DFT results

We ran r²SCAN + T-matrix and Boltzmann transport on Pb on Zn's site in ZnInGaO4 (space group R3m) (ordered model, charge +2, no free-carrier scattering, 1e20 defects/cm³) (remark: this method missed its lab check on dopants that give free carriers; the real, disordered material conducts heat much less well) and found that its mean phonon-defect scattering rate τ⁻¹ at 0.5 THz from the mass perturbation VM alone is 0.027 ns⁻¹, its mean phonon-defect scattering rate τ⁻¹ at 1 THz from the mass perturbation VM alone is 0.61 ns⁻¹, its mean phonon-defect scattering rate τ⁻¹ at 1.5 THz from the mass perturbation VM alone is 6.5 ns⁻¹, its mean phonon-defect scattering rate τ⁻¹ at 2 THz from the mass perturbation VM alone is 86 ns⁻¹, its mean phonon-defect scattering rate τ⁻¹ at 3 THz from the mass perturbation VM alone is 42 ns⁻¹ and its mean phonon-defect scattering rate τ⁻¹ at 4 THz from the mass perturbation VM alone is 44 ns⁻¹.